First-principles data

HfO2 (amorphous, 6.7 surface OH per nm²), surface O atom (bonded to 2 H and Hf; donating an H bond to Cl, donating an H bond to O; 1.2 Å below the adsorbate-free surface's top heavy atom) beside reacted SiMe2Cl2 (split into C2H6ClSi (on O) and Cl (on Hf)), adsorption density 0.84 nm⁻² by r²SCAN ΔSCF on r²SCAN+rVV10 geometries (remark: its lab check passed, but had no case like this; one small patch, and a learned potential made the glass; other products may be lower) => O 1s core-level binding energy (CLBE, from the surface's pre-adsorption vacuum level, aligned to one measured peak) 537.91 eV, ΔBE(O 1s) vs. the substrate peak 3.56 eV, initial-state contribution to the substrate-referenced oxygen 1s binding-energy shift 1.96 eV, O 1s XPS shift due to final-state effects, measured from the substrate's own peak 1.60 eV